Calculated properties

DFT (PBEsol) predicts that CeFe2Ge2 (I4/mmm) has a volume of 15.8 Å³/atom.
MACE-MPA-0+D3(BJ) (machine-learned potential) gives Sb<sub>2</sub>Te<sub>5</sub> (C2/m, no. 12) (remark: doubtful: it relaxed to a cell whose proportions differ from the given one's by over 8%; without LO-TO splitting) a top optical phonon of 152 cm-1.
DFT (r2SCAN) predicts that the point defect Ga<sub>Y</sub><sup>0</sup> in YScGa (P4/nmm, no. 129) (calculated in a cell of 24 atoms) has a density of states within about 0.4 eV of the Fermi level of 0.914 states/eV per atom.
DFT-LDA gives Ti2Pd3Te8Se2 (P3m1) a density of states within about 0.4 eV of the Fermi level of 0.621 states/eV per atom.
DFT (PBEsol) predicts that the point defect V<sub>Cl</sub><sup>0</sup> in MnBiS<sub>2</sub>Cl (Pnma, no. 62) (calculated in a cell of 40 atoms) (remark: not the ground state; doubtful) has a net spin moment of the cell of 39 μB.
DFT (PBEsol) predicts that B substituting for Zn (site 2 of 2) in Zn3Ta2O8 (C2/c) (1 in 6) has a substitution energy of 0.78 eV.
PET-OMat-S (machine-learned potential) predicts that Nb<sub>8</sub>InHgAl<sub>2</sub>C<sub>4</sub> (Imm2, no. 44) has a shear modulus (Hill average) of 92.57 GPa, a Young's modulus (Hill average) of 231.6 GPa, a highest zone-centre vibration of the computed cell of 635.1 cm⁻¹, an energy of mixing from Nb4HgAlC2 and Nb4InAlC2 in the P-6m2 structure of -1.356 meV/atom, a Poisson's ratio (Hill average) of 0.251 and a longitudinal speed of sound in a polycrystal of 5.975 km/s.
DFT (PBEsol) gives a sheet of PtSSe (remark: doubtful) an ionization energy of 5.79 eV.